{"formula": "Lu2Ca2S5", "sg": "Amm2", "xc": "r2SCAN+rVV10", "remark": "the crystal is unstable", "S release energy relative to solid S [eV per S atom]": 2.21}
{"formula": "Sc2CaCs2S5", "sg": "R3m", "xc": "r2SCAN+rVV10", "remark": "the crystal is unstable", "S release energy relative to solid S [eV per S atom]": 2.51}
{"formula": "Th2SeS3", "sg": "Pmc21", "case": "species: S, start: crystal", "xc": "r2SCAN", "remark": "the crystal is unstable", "S release energy relative to solid S [eV per S atom]": 2.34}
{"formula": "Ba2SnTeS2", "sg": "Cm", "xc": "r2SCAN+rVV10", "remark": "the crystal is unstable", "S release energy relative to solid S [eV per S atom]": 0.88}